First-principles data

r2SCAN+rVV10 run on Si(001)-2×1 with all other surface sites capped by H, gain peak (mostly the antisymmetric Si-H stretch of SiH3 bonded to Si) in the infrared difference spectrum (after less before, reacting groups only, field normal to the surface, 20 cm-1 line width) of the step Si2H6(g) → Si2H5* + H* (at the two atoms of one dimer (bare Si and bare Si)), in-plane cell area of 2.4 nm² (remark: not checked against measurements; this method's intensities are noisy on Si and Ge, and weak ones by twofold or more; the product may have lower forms) finished: IR intensity increase ΔI per cell, as one line of the same peak height = 66 km/mol
r2SCAN+rVV10 run on β-Si3N4(0001) (NH2: 6.0 nm⁻², NH: 6.0 nm⁻²), gain peak (mostly the rock of CH3 bonded to N) in the infrared difference spectrum (after less before, reacting groups only, field normal to the surface, 20 cm-1 line width) of the step N-H* + SiMe2(NMe2)2 → N-SiMe2(NMe2)* + HNMe2, in-plane cell area of 1.5 nm² (remark: not checked against measurements; the product may have lower forms) finished: IR intensity increase ΔI per cell, as one line of the same peak height = 11 km/mol
r2SCAN+rVV10 run on α-cristobalite SiO2(101) with 4.9 single silanols per nm², gain peak (mostly the O-H stretch of weakly hydrogen-bonded OH bonded to Si) in the infrared difference spectrum (after less before, reacting groups only, field normal to the surface, 20 cm-1 line width) of the step O-MoCl4* + H2O → O-MoCl3(OH)* + HCl (earlier: MoCl5 binds at O-H and loses Cl as HCl), 1.6 nm² cell (remark: not checked against measurements; the product may have lower forms) finished: IR intensity increase ΔI per cell, as one line of the same peak height = 84 km/mol